Simulation summary

Crystal & Symmetry & System & Functional & Remark & Result \\
\hline
bare (001) surface of the monoclinic polymorph of WO3 & - & ordered monolayer of the thiol C18H38S (R-SH → RS* + H*, R = octadecyl, H* on a surface anion), 2-molecule cell, 3.69 molecules/nm² & r2SCAN+rVV10 on rev-vdW-DF2 geometries & this kind of calculation missed its lab check; such changes were mostly too negative; protons moved, so the layer isn't quite the equation's product & work function change upon coating (vacuum level shift, no band bending) -1.86 eV \\
interstitial hydrogen at the (310)[001] Σ5 symmetric tilt grain boundary of L1₂ Al3Sc & - & solute concentration at the boundary of 1 atom/1.06 nm² & DFT (PBEsol) & not checked against measurements & Rice-Wang change in work of separation per solute atom, solute at its most stable site on either fracture surface (negative if embrittling) -0.31 eV \\
bimolecular gas-phase abstraction step H + SiBr4 → SiBr3 + HBr & - & - & transition-state theory with Eckart tunneling on ωB97M-V//ωB97X-D3(BJ) & - & log10 rate constant (cm3 molecule-1 s-1, 100 °C, high-P limit) -17.1; log10 rate constant (cm3 molecule-1 s-1, 200 °C, high-P limit) -15.6; log10 rate constant (cm3 molecule-1 s-1, 300 °C, high-P limit) -14.6; log10 rate constant (cm3 molecule-1 s-1, 400 °C, high-P limit) -13.8 \\
Si3H8 adsorbed on Ru/Si-terminated CsCl-type RuSi(110) & - & - & rev-vdW-DF2 & this method missed its lab check; an adsorbate has partly split & energy of adsorption (negative = exothermic) -3.86 eV; formation energy relative to SiH4(g) and H2(g) -3.71 eV \\
Pca2_1 Hf0.5Zr0.5O2(001) ferroelectric capacitor with Co-terminated CoSi2(001) electrodes under short-circuit boundary conditions & - & 8 cation planes thick, ordered alloy, fluorite-type CoSi2 strained to fit the film, abrupt single-domain model, polarization counted from cubic fluorite, planes counted from the interface that the polarization points away from & r2SCAN+rVV10 & not checked against measurements; the electrode is strained by up to 5.1% & Fermi-level density of states of cation layer 7 0.0040 per eV per cation; Fermi-level density of states of cation layer 8 0.059 per eV per cation \\
amorphous HfO2 with 6.7 OH per nm² & - & (cyclopentadienyl)tris(dimethylamido)hafnium adsorbed on a full inhibitor layer of butanethiol (bound by BuSH + OH* → C4H9S* + H2O; 3.3 per nm²), 1.19 nm² cell, gas at 10 Pa & transition-state theory on rev-vdW-DF2//r2SCAN+rVV10 & not checked against measurements; one patch of a glass that a learned potential made; with estimated vibrations & log10 of the equilibrium site occupancy (fraction of sites) by the intact molecule at 250 °C, neglecting reactions -9.1 \\
elementary step Mo(HBr)N* → MoN* + HBr* on the Mo/N termination of β-Mo2N(001) & - & - & r2SCAN+rVV10//rev-vdW-DF2 & the same calculation in rev-vdW-DF2 missed its lab check; the top lies below the separated reactants or products & ETS − EIS, with the adsorbed reactant as initial state 0.27 eV \\
amorphous In-Ga-Zn-O (In:Ga:Zn = 1:1:2) & - & Zn atom (bonded to 4 O; to 5 O without the defect; 3.67 Å from the defect) at interstitial H (charge -1; as a hydroxyl; nearest metals Zn at 2.4 Å, Ga at 2.6 Å, Ga at 2.7 Å, Zn at 3.0 Å and Ga at 3.0 Å) & r2SCAN meta-GGA & not checked against measurements; a learned potential made the glass; metals trap two of the electrons, and in HSE06 such forms are almost never as stable as charge +1; without the cell's charged background, about 0.2 eV higher per unit of positive charge; with the core hole its sign may differ & Zn 1s binding energy shift in the initial-state approximation, relative to the Zn mean in the pristine film 0.00 eV; initial-state zinc 1s core-electron binding energy minus that of the same atom without the defect 0.23 eV \\
Ca-Si co-doped h-BN-like Al0.67Sc0.33N (4.17% Ca, 4.17% Si of cation sites), constrained to be planar & - & cell and ions relaxed to zero stress, single Al28Sc16Si2Ca2N48 SQS cell & DFT-LDA & not checked against measurements & relative energy (wurtzite phase = 0) 41.1 meV per formula unit \\
alpha-quartz silica & - & vacancy-C pair (VSi–CSi), q = 0 & r2SCAN meta-GGA & - & atoms-in-molecules (AIM) charge of one oxygen atom 3.2 Å from the defect's center -1.61 e; atoms-in-molecules (AIM) charge of one oxygen atom 3.3 Å from the defect's center -1.61 e; atoms-in-molecules (AIM) charge of one oxygen atom 3.4 Å from the defect's center -1.40 e; O QTAIM charge (single atom, 3.6 Å from the defect centre, lower-valued of 2 site types there) -1.60 e; Bader charge of one O atom 3.6 Å from the defect center (higher value of the 2 types at that distance) -1.39 e; atoms-in-molecules (AIM) charge of one oxygen atom 3.7 Å from the defect's center -1.61 e \\
alumina (Al2O3) & R-3c, No. 167 & decohesion between adjacent (01-12) planes, corundum structure & r2SCAN meta-GGA & this method missed its lab check; leaves out plastic flow and lattice trapping & minimum Griffith mode-I fracture toughness over crack-front directions 1.29 MPa m^0.5; maximum Griffith mode-I fracture toughness over crack-front directions 1.30 MPa m^0.5 \\
(Zn, Si)-codoped w-AlN with Zn on 8.33% and Si on 8.33% of cation sites & - & (0001) epitaxial film, -3% biaxial strain, alloy modeled by one Al40Zn4Si4N48 SQS & r2SCAN+rVV10 & this method missed its lab check & optical dielectric constant normal to the c-axis 4.27; extraordinary component of the high-frequency dielectric tensor, E ∥ c 4.57 \\
uncovered Cu(111) surface & - & etch step CH3F(g) → CH3 (on 3 Cu) + F (on 3 Cu) (CH3F breaking its C-F bond), 0.88 nm² supercell & rev-vdW-DF2//r2SCAN+rVV10 & not checked against measurements & adsorption energy E_ads prior to reaction, with negative values for exothermic adsorption -0.16 eV; reaction energy with the separated reactants as the zero of energy -0.41 eV \\
breakup of the free negative ion GeFCl2⁻ into GeCl2⁻ and F fragments & - & - & ωB97M-V//ωB97X-D3(BJ) & not checked against measurements & energy change on dissociation at 0 K 5.56 eV \\
SiO2 on relaxed Si0.75Ge0.25(001) & - & O atom (bonded to 2 Si at 1.61 to 1.62 Å with an angle of 158°; 0.2 Å into the Si0.75Ge0.25 from the interface) in a stack & HSE06 hybrid DFT & one small model of the interface; the alloy is an ordered stand-in & q_IAO(O) in the ground state -0.92 e \\
CHNH2 adsorbed on Si-terminated hexagonal MoSi2(10-11) & - & - & r2SCAN+rVV10//rev-vdW-DF2 & the same calculation in rev-vdW-DF2 missed its lab check & formation energy E_f with respect to gaseous CH4, NH3 and H2 0.91 eV \\
Ti-doped tetragonal Hf0.5Zr0.5O2 (P42/nmc) with 3.12% of the cation sites substituted & - & cell and ions relaxed to zero stress, single Zr16Hf15TiO64 SQS cell & r2SCAN+rVV10 & this method missed its lab check & relative energy with respect to the ferroelectric Pca2_1 phase 46.3 meV per formula unit \\
vertical heterostructure of one ZrSe2 monolayer on one polar α-In2Se3-type Ga2Se3 monolayer & - & 1×1 ZrSe2 on the octahedral side of a 1×1 polar layer, the latter strained to match with its dipole pointing away from the interface & r2SCAN+rVV10 & not checked against measurements & absolute Γ-point VBM position (referenced to the vacuum above) -6.010 eV; VBM weight on layer 1 from the bottom 0.00 %; VBM weight on layer 2 from the bottom 100 %; conduction band minimum at M relative to the top vacuum level -5.209 eV; proportion of the conduction-band-edge state localised in layer 1 from the bottom 10 %; proportion of the conduction-band-edge state localised in layer 2 from the bottom 90 % \\
fcc Ir(111) with one adsorbed Cl atom per cell & - & 102 Å² surface cell & r2SCAN meta-GGA & - & avg. Ir-Cl bond length, deposit–substrate 2.49 angstrom \\
the reaction Ru(chd)(CO)3(g) + 6 Al(CH3)3(g) → RuAl6(s) + chd(g) + 3 CO(g) + 18 CH3(g) & - & chd: 1,3-cyclohexadiene & RPBE//rev-vdW-DF2 & this method missed its lab check, putting depositions too far uphill & E_elec(products) − E_elec(reactants) 30.27 eV; free energy of reaction, ΔGr, at 200 °C and a partial pressure of 1 bar for each gas 19.04 eV; free energy of reaction, ΔGr, at 300 °C and a partial pressure of 1 bar for each gas 17.06 eV; free energy of reaction, ΔGr, at 400 °C and a partial pressure of 1 bar for each gas 15.10 eV \\
elementary step Pt(CH3)(CO)2* → Pt(CO)2* + CH3* on Si-terminated PtSi(011) (b < a < c setting) & - & - & RPBE//rev-vdW-DF2 & this method puts whole depositions too far uphill & ΔE of reaction with adsorbates at infinite separation -1.69 eV \\
Cu solute atom in the Σ9 (221)/[1-10] symmetric tilt GB of face-centred cubic Al & - & solute concentration at the boundary of 1 atom/0.96 nm² & r2SCAN meta-GGA & only its sign was checked against measurements & Rice-Wang change in work of separation per solute atom, solute at its most stable site on either fracture surface (negative if embrittling) 0.23 eV; ΔW_sep per unit area with the solute on its preferred fracture surface, at the most stable site 0.04 J/m2 \\
the gas-phase dissociative ionization e⁻ + NHBr → NH⁺ + Br + 2 e⁻ & - & - & B2GP-PLYP-D3(BJ)//ωB97X-D3(BJ) & not checked against measurements; a ground state's spin is unsure & thermodynamic threshold (T = 0 K) 15.55 eV \\
the aqueous cleavage of the Ge-Ge bond of GeH(OH)2-GeH3 (a cluster model of germanium) by HF & - & 3 further explicit waters, etchant at 1 mol/L, associative path & r2SCAN-D4/SMD//B3LYP-D4 & this method missed its lab check; ωB97M-V's barriers for Ge and SiGe are far above those from measured etch rates & Gibbs energy of activation at 25 °C taken as the largest increase from the reactants or any preceding minimum 133.4 kJ/mol; common logarithm of the transition-state theory (TST) rate per bond per second in 1 molar etchant at 25 °C -10.6 \\
gas-phase reaction V(OMe)4 + H2O → V(OH)(OMe)3 + MeOH & - & - & ωB97M(2)//PBE0-D3(BJ) & not checked against measurements; the barrier from the reactants' complex may be much higher & ΔH‡ (298 K), one step, relative to separated reactants 15.6 kJ/mol \\
gaseous AgS⁺ & - & cation of: silver monosulfide & ωB97M-V//ωB97X-D3(BJ) & - & ground-state 2S + 1 value 3 \\
2H-WSe2 (space group P63/mmc) with As replacing 2.08% of the Se atoms (6.7×10²⁰ cm⁻³) & - & layered bulk crystal, periodic neutral dopants, pristine r2SCAN+rVV10 cell, no SOC & LAK on r2SCAN+rVV10 geometries & the same calculation in HSE06 missed its lab check; the sampled k-points may miss some valleys & hole optical mass 0.858 m₀; bare free-carrier plasmon energy 1.04 eV \\
gas-phase reaction Al(C2H5)2(CH3O) → Al(C2H5)2 + CH3O & - & - & RPBE//PBE0-D3(BJ) & not checked against measurements & reaction enthalpy at 298 K 420.1 kJ/mol \\
homogeneous gas reaction NbCl5 + CH3 → NbCl4 + CH3Cl (abstraction route) & - & - & CCSD(T)//ωB97X-D3(BJ) & the same calculation in ωB97M-V missed its lab check on activation energies; its basis overbinds saddles with such heavy atoms, so the barrier is probably too low & activation enthalpy ΔH‡ at 298 K for the doublet pathway from isolated reactants 24.2 kJ/mol \\
strontium–ruthenium neutral-atom pair in isolation & - & spin-polarized (unrestricted), lowest state found & scalar-relativistic r2SCAN & - & difference between the numbers of majority- and minority-spin electrons at 1.1 Å 0.00; difference between the numbers of majority- and minority-spin electrons at 1.2 Å 0.00; difference between the numbers of majority- and minority-spin electrons at 1.3 Å 0.00; difference between the numbers of majority- and minority-spin electrons at 1.4 Å 0.00; difference between the numbers of majority- and minority-spin electrons at 1.5 Å 0.00; difference between the numbers of majority- and minority-spin electrons at 1.6 Å 0.00 \\
low-density non-crystalline InGaZnO4 (mass density 5.24 g/cm³) & - & O atom (neighbours Ga at 1.79 Å (which has 4 O), Zn at 1.91 Å (4 O), Zn at 1.96 Å (4 O)), defect-free quenched configuration #1, spectral broadening 1 eV, measured ZnO peak used as the energy calibration standard & r2SCAN with half a core hole & such values missed their lab check; a learned potential made the glass & oxygen K-edge XAS onset (0.25 Mb cross-section threshold) 532.36 eV; centre of gravity of the oxygen K-edge X-ray absorption spectrum over 528–548 eV 538.88 eV; photon energy of the 1st of 2 absorption maxima at the oxygen K edge 534.6 eV; E_peak (O K-edge XAS, 2nd of 2 peaks) 536.8 eV \\
diamond cubic silicon & Fd-3m, No. 227 & O-C pair (O_i–C_i), charge +1, spin 1/2, about Cs symmetry, nucleus: Si with 1 O at 1.77 Å, 1 C at 1.82 Å and 3 Si at 2.32 to 2.59 Å, 1.82 Å from the atom with the most spin, mean of 2 alike & HSE06 hybrid DFT & sensitive to the k-mesh; rough, as it's sensitive to the k-mesh; the isotropic part lacks core polarization & isotropic hyperfine constant a(²⁹Si) 40.0 MHz; silicon-29 dipolar hyperfine coupling constant (A∥ − A_iso)/2 0.91 MHz \\